r²SCAN+rVV10 predicts that Pb adatom on free-standing single-layer hexagonal BN with a four-atom vacancy (one N plus its three nearest neighbours) and 6 O-substituted rim atoms (adsorption minimum, periodically repeated 68-atom sheet) has a highest filled level relative to the vacuum (on the atom's side) of -3.52 eV and a lowest empty level relative to the vacuum (on the atom's side) of -2.36 eV.
r²SCAN+rVV10 gives lone zirconium atom on a free-standing one-layer 1H-WS2 membrane with a small pore of two neighbouring missing S columns (adsorption minimum, periodically repeated 77-atom sheet) a highest filled level relative to the vacuum (on the atom's side) of -5.25 eV and a lowest empty level relative to the vacuum (on the atom's side) of -4.30 eV.
r²SCAN+rVV10 predicts that Nb single atom on a free-standing 1H-WSe2 monolayer with a single O-for-Se substitution in the top Se layer (adsorbed from above, 81-atom sheet supercell) has a highest filled level relative to the vacuum (on the atom's side) of -4.01 eV and a lowest empty level relative to the vacuum (on the atom's side) of -3.63 eV.